Calculated properties

An In atom (neighbours O at 2.03, 2.07, 2.19, 2.22 and 2.27 Å; nearest metal Ga at 3.05 Å; 2.29 Å from the defect) at an O vacancy (charge +2; the missing O was bonded to 2 In, 1 Ga and 1 Zn; nearest metals Zn at 2.2 Å, In at 2.3 Å, In at 2.3 Å, Ga at 2.9 Å and Ga at 3.2 Å) in a-InGaZnO (In:Ga:Zn = 1:3:2) was studied in HSE06 ΔSCF on r2SCAN geometries (remark: not checked against measurements; a learned potential made the glass; without the cell's charged background, about 0.2 eV higher per unit of positive charge), where its core-electron binding energy shift ΔCEBE of In 3d from the In mean in the defect-free film equals 0.36 eV. Within r2SCAN ΔSCF, the metal atom (of those within 4 Å) whose 1s level changes most at an O vacancy (charge +2) in a-InGaZnO (In:Ga:Zn = 2:1:2) (remark: not checked against measurements; a learned potential made the glass; without the cell's charged background, about 0.2 eV higher per unit of positive charge; some sites include a lasting rearrangement of the glass) is found to have a mean shift in In 3d core-electron binding energy (ΔCEBE) across the 6 sites whose first coordination shell is 4 O, measured from the In average in the defect-free film of 0.68 eV, a mean shift in In 3d core-electron binding energy (ΔCEBE) across the 6 sites whose first coordination shell is 5 O, measured from the In average in the defect-free film of 0.45 eV, a mean shift in In 3d core-electron binding energy (ΔCEBE) across the 3 sites whose first coordination shell is 6 O, measured from the In average in the defect-free film of 0.49 eV, an average Zn 2p binding energy shift for 12 sites occupied by Zn, with respect to the Zn average in the defect-free film of 0.31 eV, a minimum Zn 2p core-level shift (CLS) across 12 Zn sites, referenced to the mean Zn binding energy in the defect-free film of -0.94 eV and a shift in Zn 2p core-electron binding energy (ΔCEBE) from the Zn average of the film without defects, maximum of 12 zinc sites of 1.17 eV. Within r2SCAN ΔSCF, an In atom (with a share of the trapped electrons; neighbours O at 2.09, 2.17, 2.18 and 2.25 Å; nearest metal In at 3.02 Å; 2.69 Å from the defect) at interstitial H (charge -1; as a hydroxyl; nearest metals Ga at 2.3 Å, In at 2.6 Å, In at 2.7 Å, Ga at 2.7 Å and Ga at 2.7 Å) in amorphous indium gallium oxide with an atomic In:Ga ratio of 1:1 (remark: not checked against measurements; a learned potential made the glass; metals trap two of the electrons, and in HSE06 such forms are almost never as stable as charge +1; includes a lasting rearrangement of the glass; without the cell's charged background, about 0.2 eV higher per unit of positive charge) is found to have a core-electron binding energy shift ΔCEBE of In 3d from the In mean in the defect-free film of -0.66 eV. An In atom (with a share of the trapped electrons; neighbours O at 2.16, 2.17, 2.28 and 2.33 Å; nearest metal In at 2.86 Å; 1.6 Å from the defect) at an O vacancy with one H 2.8 Å away (charge -1; as H on metal; the missing O was bonded to 3 In; the metals nearest to the vacant site are In at 1.6 Å, In at 1.8 Å, In at 2.3 Å, In at 3.2 Å and Ga at 3.6 Å) in a-InGaZnO (In:Ga:Zn = 3:1:1) was studied in HSE06 ΔSCF on r2SCAN geometries (remark: not checked against measurements; a learned potential made the glass; it may ionize in a larger cell; metals trap two of the electrons, and in HSE06 such forms are almost never as stable as charge +1; without the cell's charged background, about 0.2 eV higher per unit of positive charge), where its core-electron binding energy shift ΔCEBE of In 3d from the In mean in the defect-free film equals -0.27 eV. The nearest metal to an H on metal at interstitial H (charge -1) in a-InGaZnO (In:Ga:Zn = 1:2:1) was studied in HSE06 ΔSCF on r2SCAN geometries (remark: not checked against measurements; a learned potential made the glass; without the cell's charged background, about 0.2 eV higher per unit of positive charge; some sites include a lasting rearrangement of the glass; most sites probably have a lower form), where its average In 3d binding energy shift for 4 sites occupied by In, with respect to the In average in the defect-free film equals 0.01 eV, its minimum In 3d core-level shift (CLS) across 4 In sites, referenced to the mean In binding energy in the defect-free film equals -0.33 eV and its shift in In 3d core-electron binding energy (ΔCEBE) from the In average of the film without defects, maximum of 4 indium sites equals 0.41 eV. An In atom (neighbours O at 2.09, 2.09, 2.25 and 2.34 Å; H at 1.74 Å; nearest metal Zn at 3.03 Å; 1.74 Å from the defect) at two interstitial H from a split H2 (charge 0; as one H on metal and a hydroxyl; the metals nearest to either H are In at 1.7 Å, Zn at 2.4 Å, Zn at 2.4 Å, In at 2.8 Å and Zn at 3.4 Å) in low-density a-InGaZnO4 model with ρ = 4.75 g·cm⁻³ was studied in LAK ΔSCF on r2SCAN geometries (remark: not checked against measurements; a learned potential made the glass; the structure isn't a minimum in HSE06), where its core-electron binding energy shift ΔCEBE of In 3d from the In mean in the defect-free film equals -0.03 eV. An In atom (bonded to 4 O at 2.10 to 2.12 Å and 1 N at 2.13 Å; bonded to the added N; 0.1 Å into the amorphous InGaZnO4 from the interface) at an O vacancy with added N (charge -1; 1.7 Å into the amorphous SiO2 from the interface) in a stack of SiO2 on InGaZnO4 (both amorphous, model 2) was studied in r2SCAN ΔSCF on HSE06 geometries (remark: atoms' shifts narrowly missed their lab check; one small model of the interface), where its In 3d core-level shift with respect to the mean binding energy in the interior of a-InGaZnO4 without the defect equals -0.23 eV. Within r2SCAN ΔSCF, an In atom (with a share of the trapped electrons; neighbours O at 2.20, 2.28, 2.29 and 2.38 Å; H at 1.83 Å; nearest metal Ga at 2.63 Å; 1.83 Å from the defect) at an O vacancy with one H 2.8 Å away (charge -1; as H on metal; the missing O was bonded to 1 In, 1 Ga and 2 Zn; the metals nearest to the vacant site are Ga at 1.5 Å, In at 1.8 Å, Zn at 2.7 Å, Zn at 2.9 Å and Zn at 3.0 Å) in a-InGaZnO (In:Ga:Zn = 3:1:2) (remark: not checked against measurements; a learned potential made the glass; it may ionize in a larger cell; metals trap two of the electrons, and in HSE06 such forms are almost never as stable as charge +1; without the cell's charged background, about 0.2 eV higher per unit of positive charge) is found to have a core-electron binding energy shift ΔCEBE of In 3d from the In mean in the defect-free film of -0.69 eV. Within HSE06 ΔSCF on r2SCAN geometries, an In atom (neighbours O at 2.14, 2.16, 2.19, 2.26, 2.32 and 2.37 Å; nearest metal Zn at 3.03 Å; 2.49 Å from the defect) at interstitial H (charge +1; as a hydroxyl; nearest metals Zn at 2.3 Å, In at 2.5 Å, In at 2.5 Å, In at 2.7 Å and In at 2.8 Å) in amorphous indium zinc oxide with an atomic In:Zn ratio of 1:3 (remark: not checked against measurements; a learned potential made the glass; without the cell's charged background, about 0.2 eV higher per unit of positive charge) is found to have a core-electron binding energy shift ΔCEBE of In 3d from the In mean in the defect-free film of 0.39 eV. Within PBEsol ΔSCF on r2SCAN geometries, a pair made of an indium vacancy and sulfur on the phosphorus site in InP (charge -2, atom: In with 1 S at 2.55 Å and 3 P at 2.56 Å, 2.5 Å from the defect) (remark: such values missed their lab check, which had only other elements; one k-point can split like atoms by about 0.3 eV) is found to have a change in indium 3d binding energy from its perfect-crystal value of -0.20 eV. Within HSE06 ΔSCF on r2SCAN geometries, an In atom (with a share of the trapped electrons; neighbours O at 2.14, 2.19, 2.22 and 2.32 Å; nearest metal In at 2.96 Å; 2.68 Å from the defect) at interstitial H (charge -1; as a hydroxyl; nearest metals Ga at 2.4 Å, In at 2.6 Å, In at 2.7 Å, In at 2.8 Å and In at 2.9 Å) in amorphous indium gallium oxide with an atomic In:Ga ratio of 3:1 (remark: not checked against measurements; a learned potential made the glass; metals trap two of the electrons, and in HSE06 such forms are almost never as stable as charge +1; includes a lasting rearrangement of the glass; without the cell's charged background, about 0.2 eV higher per unit of positive charge) is found to have a core-electron binding energy shift ΔCEBE of In 3d from the In mean in the defect-free film of -0.31 eV. Within HSE06 ΔSCF on r2SCAN geometries, an In atom (neighbours O at 2.09, 2.11, 2.13, 2.19 and 2.19 Å; nearest metal Zn at 3.38 Å; 2.41 Å from the defect) at an O vacancy (charge +2; the missing O was bonded to 4 In; nearest metals In at 2.2 Å, In at 2.4 Å, In at 2.6 Å, Ga at 2.7 Å and In at 2.8 Å) in a-InGaZnO (In:Ga:Zn = 2:3:1) (remark: not checked against measurements; a learned potential made the glass; without the cell's charged background, about 0.2 eV higher per unit of positive charge) is found to have a core-electron binding energy shift ΔCEBE of In 3d from the In mean in the defect-free film of 0.51 eV. An In atom (with a share of the trapped electrons; neighbours O at 2.10, 2.15 and 2.34 Å; nearest metal In at 2.91 Å; 3.73 Å from the defect) at interstitial H (charge -1; as a hydroxyl; nearest metals Zn at 2.4 Å, In at 2.5 Å, Zn at 2.6 Å, In at 2.7 Å and Zn at 2.7 Å) in amorphous indium zinc oxide with an atomic In:Zn ratio of 1:2 was studied in HSE06 ΔSCF on r2SCAN geometries (remark: not checked against measurements; a learned potential made the glass; it may ionize in a larger cell; metals trap two of the electrons, and in HSE06 such forms are almost never as stable as charge +1; without the cell's charged background, about 0.2 eV higher per unit of positive charge), where its core-electron binding energy shift ΔCEBE of In 3d from the In mean in the defect-free film equals -0.38 eV. An In atom (with a share of the trapped electrons; neighbours O at 2.16, 2.19, 2.25 and 2.35 Å; nearest metal Zn at 2.81 Å; 1.76 Å from the defect) at an O vacancy (charge 0; the missing O was bonded to 2 In and 2 Zn; nearest metals Zn at 1.4 Å, In at 1.8 Å, Zn at 1.9 Å, In at 2.5 Å and In at 3.5 Å) in a-InGaZnO (In:Ga:Zn = 2:1:3) was studied in r2SCAN ΔSCF (remark: not checked against measurements; a learned potential made the glass), where its core-electron binding energy shift ΔCEBE of In 3d from the In mean in the defect-free film equals -0.01 eV. An In atom (with a share of the trapped electrons; neighbours O at 2.12, 2.15, 2.22 and 2.25 Å; nearest metal Ga at 2.64 Å; 3.7 Å from the defect) at interstitial H (charge -1; as a hydroxyl; nearest metals Ga at 2.4 Å, Ga at 2.5 Å, Ga at 2.8 Å, In at 2.9 Å and In at 3.2 Å) in amorphous indium gallium oxide with an atomic In:Ga ratio of 1:2 was studied in HSE06 ΔSCF on r2SCAN geometries (remark: not checked against measurements; a learned potential made the glass; metals trap two of the electrons, and in HSE06 such forms are almost never as stable as charge +1; includes a lasting rearrangement of the glass; without the cell's charged background, about 0.2 eV higher per unit of positive charge), where its core-electron binding energy shift ΔCEBE of In 3d from the In mean in the defect-free film equals -0.47 eV. An In atom (with a share of the trapped electrons; neighbours O at 2.14, 2.15 and 2.26 Å; nearest metal In at 2.85 Å; 2.05 Å from the defect) at an O vacancy (charge 0; the missing O was bonded to 3 In and 1 Zn; nearest metals In at 2.1 Å, In at 2.1 Å, Zn at 2.6 Å, In at 2.9 Å and Zn at 3.7 Å) in a-InGaZnO (In:Ga:Zn = 10:1:1) was studied in LAK ΔSCF on r2SCAN geometries (remark: not checked against measurements; a learned potential made the glass), where its core-electron binding energy shift ΔCEBE of In 3d from the In mean in the defect-free film equals -0.01 eV. An In atom (with a share of the trapped electrons; neighbours O at 2.13, 2.17, 2.27 and 2.36 Å; nearest metal Zn at 2.61 Å; 5.11 Å from the defect) at an O vacancy holding one H (charge -1; as H on metal; the missing O was bonded to 1 Ga and 2 Zn; nearest metals Ga at 1.8 Å, Zn at 1.9 Å, Zn at 2.5 Å, Ga at 2.9 Å and Zn at 3.4 Å) in amorphous In-Ga-Zn oxide (In:Ga:Zn = 1:3:6) was studied in HSE06 ΔSCF on r2SCAN geometries (remark: not checked against measurements; a learned potential made the glass; it may ionize in a larger cell; metals trap two of the electrons, and in HSE06 such forms are almost never as stable as charge +1; without the cell's charged background, about 0.2 eV higher per unit of positive charge), where its core-electron binding energy shift ΔCEBE of In 3d from the In mean in the defect-free film equals -1.12 eV. An In atom (neighbours O at 2.01, 2.10, 2.15, 2.22 and 2.51 Å; nearest metal In at 3.15 Å; 2.44 Å from the defect) at an O vacancy (charge +2; the missing O was bonded to 3 In; nearest metals In at 2.1 Å, In at 2.2 Å, In at 2.4 Å, In at 2.8 Å and In at 3.3 Å) in glassy In2O3 was studied in HSE06 ΔSCF on r2SCAN geometries (remark: not checked against measurements; a learned potential made the glass; without the cell's charged background, about 0.2 eV higher per unit of positive charge), where its core-electron binding energy shift ΔCEBE of In 3d from the In mean in the defect-free film equals 0.65 eV. Within HSE06 ΔSCF on r2SCAN geometries, an In atom (neighbours O at 2.03, 2.10 and 2.14 Å; H at 1.74 Å; nearest metal Zn at 3.25 Å; 1.74 Å from the defect) at an O vacancy holding one H (charge -1; as H on metal; the missing O was bonded to 3 In; nearest metals In at 1.8 Å, In at 2.1 Å, In at 2.7 Å, In at 3.5 Å and In at 3.6 Å) in amorphous indium zinc oxide with an atomic In:Zn ratio of 2:1 (remark: not checked against measurements; a learned potential made the glass; it may ionize in a larger cell; metals trap two of the electrons, and in HSE06 such forms are almost never as stable as charge +1; without the cell's charged background, about 0.2 eV higher per unit of positive charge) is found to have a core-electron binding energy shift ΔCEBE of In 3d from the In mean in the defect-free film of -0.13 eV. An In atom (bonded to 5 O at 2.09 to 2.25 Å; 2.4 Å from the defect's centre; 0.5 Å into the amorphous In3GaZn2O8 from the interface) at an O vacancy with added 2 H (charge +4; 2.1 Å into the amorphous In3GaZn2O8 from the interface) in a stack of amorphous HfO2 on amorphous In3GaZn2O8 was studied in PBEsol ΔSCF on HSE06 geometries (remark: atoms' shifts narrowly missed their lab check; one small model of the interface; includes a wider rearrangement of the stack; the passivant doesn't stay bonded at the defect; a final state kept from drawing electrons into an empty level), where its In 3d core-level shift with respect to the mean binding energy in the interior of a-In3GaZn2O8 without the defect equals 1.25 eV, its initial-state contribution to the In 3d core-level shift relative to the mean line position inside defect-free amorphous In3GaZn2O8 equals 1.29 eV and its In 3d binding energy shift arising from final-state effects, relative to the average line inside the amorphous In3GaZn2O8 in the absence of the defect equals -0.04 eV. An In atom (with a share of the trapped electrons; neighbours O at 2.13, 2.24, 2.32 and 2.38 Å; nearest metal In at 2.84 Å; 3.28 Å from the defect) at interstitial H (charge -1; as a hydroxyl; nearest metals In at 2.7 Å, Zn at 2.7 Å, Ga at 2.8 Å, Zn at 2.8 Å and Zn at 3.3 Å) in a-InGaZnO (In:Ga:Zn = 5:1:6) was studied in r2SCAN ΔSCF (remark: not checked against measurements; a learned potential made the glass; it may ionize in a larger cell; metals trap two of the electrons, and in HSE06 such forms are almost never as stable as charge +1; without the cell's charged background, about 0.2 eV higher per unit of positive charge), where its core-electron binding energy shift ΔCEBE of In 3d from the In mean in the defect-free film equals -0.48 eV. An In atom (with a share of the trapped electrons; neighbours O at 2.13, 2.20, 2.23, 2.23 and 2.42 Å; nearest metal Ga at 3.07 Å; 1.98 Å from the defect) at an O vacancy (charge 0; the missing O was bonded to 3 In and 1 Ga; nearest metals Ga at 1.6 Å, In at 2.0 Å, In at 2.6 Å, In at 2.6 Å and In at 3.6 Å) in a-InGaZnO (In:Ga:Zn = 3:2:1) was studied in LAK ΔSCF on r2SCAN geometries (remark: not checked against measurements; a learned potential made the glass), where its core-electron binding energy shift ΔCEBE of In 3d from the In mean in the defect-free film equals -0.23 eV. Within PBEsol ΔSCF on HSE06 geometries, an added In atom (bonded to 5 O at 2.00 to 2.30 Å; 0.6 Å into the amorphous HfO2 from the interface) at In on Hf's site (charge -1; 0.6 Å into the amorphous HfO2 from the interface) in a stack of amorphous InGaZn4O7 capped with amorphous HfO2 (remark: atoms' shifts narrowly missed their lab check; one small model of the interface; includes this model's interface dipole) is found to have an In 3d core-level shift with respect to the mean binding energy in the interior of a-InGaZn4O7 without the defect of -0.61 eV, an initial-state contribution to the In 3d core-level shift relative to the mean line position inside defect-free amorphous InGaZn4O7 of -0.68 eV and an In 3d binding energy shift arising from final-state effects, relative to the average line inside the amorphous InGaZn4O7 in the absence of the defect of 0.07 eV. Within LAK ΔSCF on r2SCAN geometries, an In atom (neighbours O at 2.12, 2.15, 2.19, 2.21, 2.32 and 2.37 Å; nearest metal Zn at 2.99 Å) in amorphous indium zinc oxide with an atomic In:Zn ratio of 5:1 (quenched sample no. 4, free of defects) (remark: not checked against measurements; a learned potential made the glass) is found to have a core-electron binding energy shift ΔCEBE of In 3d from the In mean in the defect-free film of 0.11 eV. An In atom (with a share of the trapped electrons; neighbours O at 2.12, 2.13, 2.13 and 2.51 Å; nearest metal Ga at 2.53 Å; 3.01 Å from the defect) at interstitial H (charge -1; as a hydroxyl; nearest metals Ga at 2.2 Å, Ga at 2.4 Å, In at 2.7 Å, In at 3.0 Å and Ga at 3.2 Å) in amorphous In-Ga oxide (In:Ga = 1:5) was studied in HSE06 ΔSCF on r2SCAN geometries (remark: not checked against measurements; a learned potential made the glass; metals trap two of the electrons, and in HSE06 such forms are almost never as stable as charge +1; includes a lasting rearrangement of the glass; without the cell's charged background, about 0.2 eV higher per unit of positive charge), where its core-electron binding energy shift ΔCEBE of In 3d from the In mean in the defect-free film equals -0.10 eV.